DFT results

RPBE on r2SCAN+rVV10 geometries run on lone aluminum atom on a free-standing one-layer 1T-SnS2 membrane with two S vacancies, one in each face and as near each other as possible (remark: not checked against measurements; a lower state that displaces an atom of the sheet isn't counted) finished: barrier to pass through the sheet from its deepest site = 1.44 eV
r2SCAN+rVV10 run on single Zr atom on free-standing graphene with a C monovacancy whose 3 edge atoms are substituted by N (remark: not checked against measurements; leaving the opening costs more) finished: barrier to pass through the sheet from its deepest site = 2.03 eV
rev-vdW-DF2 on r2SCAN+rVV10 geometries run on one zirconium atom on an unsupported 1T-phase TiS2 monolayer with one sulfur vacancy on the upper side (remark: not checked against measurements; the atom pulls one of the sheet's from its place; assumes that the spin changes freely; a lower state that displaces an atom of the sheet isn't counted) finished: barrier to pass through the sheet from its deepest site = 1.07 eV
rev-vdW-DF2 run on single Na atom on freestanding 1H-phase TaS2 monolayer with two S vacancies on opposite faces at nearest sites (remark: not checked against measurements) finished: barrier to pass through the sheet from its deepest site = 3.27 eV
HSE06+rVV10 on r2SCAN+rVV10 geometries run on Ru adatom on free-standing 1H-phase MoS2 monolayer with three missing S columns about a single ring (remark: not checked against measurements; assumes that the spin changes freely; leaving the opening costs more) finished: barrier to pass through the sheet from its deepest site = 1.09 eV